Simulation summary

Formula & Space group & Method & Remark & Result \\
\hline
BaSrNb2O6 & P4/mmm & r²SCAN, for the best-conducting or the mean polarisation & - & ħω_p of the lowest plasmon (most conductive polarisation or polarisation average) 2.19 eV \\
rhombohedral Na5PbSb & R3m, no. 160 & r²SCAN & - & formation energy per atom -0.3 eV per atom \\
orthorhombic YSn2 & Cmcm, no. 63 & PBEsol & - & resistivity of a square wire of width 8 nm at room temperature 28.1 μΩ·cm \\
hexagonal CsLuSn2O6 & P63/mcm, no. 193 & r²SCAN, of the electrons alone, at long wavelengths & - & real part of the refractive index 1.711; birefringence magnitude 0.244 \\
yavapaiite-type BaGe(PO4)2 & - & r²SCAN & - & magnetic moment 0.0 μ_B/atom \\
rhombohedral K2PbSnO3 & R3m, no. 160 & PBE with spin-orbit coupling & - & valence-band valley splitting (PBE) 0.000 meV \\
Ta2VN3 & P3 & r²SCAN & the magnetic order is undecided & magnetic moment 0.0 μ_B/atom \\
orthorhombic InGa2N3 & Cmc21, no. 36 & a calculation of effective masses (r²SCAN on HSE06's structure, without spin-orbit coupling) & - & lowest hole effective mass in any crystal direction 1.42 m_0; hole effective mass in the heaviest direction 1.77 m_0; splitting between the top two valence bands at the VBM 0.00 eV; smallest splitting between the lowest and next conduction bands near the conduction band minimum 2.60 eV; minimum energy spacing between the highest and second-highest valence bands near the band edge 0.00 eV; direction-averaged effective mass of electrons or holes, whichever is heavier (r2SCAN) 1.52 m_0 \\
orthorhombic K2In2Al3F13 & Cmmm, no. 65 & r²SCAN+rVV10 & - & magnetic moment 0.0 μ_B/atom \\
orthorhombic TlPb2Ta3O10 & Pmm2, no. 25 & r²SCAN & - & magnetic moment 0.0 μ_B/atom \\
rhombohedral AgCdAl8 & R3m, no. 160 & PBEsol & - & magnetic moment 0.0 μ_B/atom \\
orthorhombic TaVAl6 & Cmmm, no. 65 & r²SCAN & - & formation energy per atom -0.3 eV per atom \\
monoclinic LiSeH & Cc, no. 9 & r²SCAN+rVV10 & - & density ρ 2.70 g cm⁻³; energy relative to competing phases -14 meV atom⁻¹; cohesive energy per atom 2.95 eV per atom \\
monoclinic Cs2K2Ta4S11 & C2, no. 5 & r²SCAN & - & magnetic moment 0.0 μ_B/atom \\
monoclinic LiNi2O4 & P2/m, no. 10 & r²SCAN & the magnetic order is undecided & maximum atomic magnetic moment μ_max 0.84 μ_B; saturation magnetisation μ_0M_s 0.18 T; lowest energy among non-FM spin configurations, referenced to FM 1 meV per magnetic atom \\
B2 TaRu & - & r²SCAN & - & formation energy per atom -0.3 eV per atom \\